Task: estimate the DFT-r2SCAN result for Ag4Au5Al (space group P4/mmm).
Answer: theoretical band-gap energy 0.00 eV

Q: What does r²SCAN+rVV10 give for RbKGeS3 (space group C2/m)?
A: The 4p-projected electron count per Rb site in the occupied bands is 6.0, the barycentre of the filled part of the Rb 4p band referenced to the valence band edge Ev is -9.82 eV, the 3p-projected electron count per K site in the occupied bands is 6.0, the barycentre of the filled part of the K 3p band referenced to the valence band edge Ev is -12.63 eV, the 4s-projected electron count per Ge site in the occupied bands is 1.2 and the barycentre of the filled part of the Ge 4s band referenced to the valence band edge Ev is -9.53 eV.

Q: What does DFT-r2SCAN give for orthorhombic Ga5Cu3Ca (space group Cmcm)?
A: The average QTAIM atomic volume of Ca is 15.6 Å3, the average QTAIM atomic volume of Cu is 17.0 Å3 and the average QTAIM atomic volume of Ga is 17.4 Å3.

Q: What does r²SCAN shifted to the HSE06 gap give for monoclinic PrCeNa2S4 (space group P2/m)?
A: The static refractive index n(0) is 2.07, the high-frequency relative permittivity is 4.28, the n(589 nm) is 2.13, the long-wavelength Δn is 0.109, the birefringence Δn at 589 nm is 0.128 and the νd is 22.